GGA-PBEsol run on Ag1 Cs1 F6 Zr1 in No. 149, neutral vacant Cs site (Va_Cs), simulation box of 54 atoms finished: net spin moment of the cell = 1 μB, largest spin moment on one atom = 0.123 μB
BLYP run on F6 Ir1 Zn1 in No. 148, Sb-on-Ir substitution (Sb_Ir), site fraction 1/4 finished: net spin moment of the cell = 2 μB, largest spin moment on one atom = 0.460 μB
r²SCAN run on HP2-silicon disulfide, Re-on-Si substitution (Re_Si) (site 3 of 3), site fraction 1/12 finished: net spin moment of the cell = 1 μB, largest spin moment on one atom = 0.531 μB
r²SCAN run on wolframite-type nickel molybdate in No. 13, Sb-on-Ni substitution (Sb_Ni), site fraction 1/4 finished: net spin moment of the cell = 5 μB, largest spin moment on one atom = 1.596 μB
r²SCAN+rVV10 run on Ag1 Cs1 S3 Te1 in No. 14, Mg-on-Ag substitution (Mg_Ag), site fraction 1/4 (remark: doubtful) finished: net spin moment of the cell = 1 μB
vdW-DF2 run on Al1 H1 O4 Sr3 in No. 140, neutral vacant Al site (Va_Al), simulation box of 36 atoms finished: net spin moment of the cell = 2.999 μB, largest spin moment on one atom = 0.552 μB
r²SCAN+rVV10 run on Bi2 I1 In1 S4 in No. 12, As-on-S substitution (As_S) (next to 1 Bi and 2 In), site fraction 1/24 finished: net spin moment of the cell = 1 μB, largest spin moment on one atom = 0.290 μB
MS-B86bl run on sodium permanganate in No. 14, neutral vacant Na site (Va_Na), simulation box of 24 atoms finished: net spin moment of the cell = 1.001 μB, largest spin moment on one atom = 0.329 μB
r²SCAN run on Ge1 Mg1 O6 Sn2 in No. 146, In-on-Sn substitution (In_Sn) (site 1 of 2), site fraction 1/8 finished: net spin moment of the cell = 0.999 μB, largest spin moment on one atom = 0.101 μB
GGA-PBEsol run on Cu2 Mg1 S1 Se3 Si1 in No. 8, Cl-on-S substitution (Cl_S), site fraction 1/4 finished: net spin moment of the cell = 0.999 μB, largest spin moment on one atom = 0.202 μB
HSE run on Al2 As3 In2 P1 in No. 115, Ge-on-P substitution (Ge_P), site fraction 1/4 (remark: doubtful) finished: net spin moment of the cell = 1 μB
DFT-LDA run on Mo3 Ni2 O8 in No. 186, Si-on-O substitution (Si_O) (next to 2 Mo and 2 Ni), site fraction 1/16 (remark: doubtful: the moment doesn't fit the electron count, so bands are partly filled on this k-mesh) finished: net spin moment of the cell = 5.741 μB, largest spin moment on one atom = 1.372 μB
r²SCAN run on Mn8 Nb1 Ru3 in No. 156, neutral Mn on the Ru site (Mn_Ru) (next to 12 Mn, 1 Nb and 3 Ru), simulation box of 36 atoms (remark: doubtful: the cells may be in different spin or electronic states, so their differences needn't come from the stated change) finished: net spin moment of the cell = 18.66 μB
DFT-LDA run on Al1 O6 Sc3 in No. 148, Br-on-O substitution (Br_O) (site 2 of 2), site fraction 1/24 finished: net spin moment of the cell = 1 μB, largest spin moment on one atom = 0.274 μB
SCAN run on Ge3 Mg4 O16 Sn3 in No. 156, neutral vacant Mg site (Va_Mg) (site 2 of 4), simulation box of 26 atoms finished: net spin moment of the cell = 2 μB, largest spin moment on one atom = 0.339 μB
r²SCAN run on Mo3VSeTe7 in P3m1, I substituting for Te (site 6 of 7), 1 in 21 finished: net spin moment of the cell = 3.993 μB, largest spin moment on one atom = 1.568 μB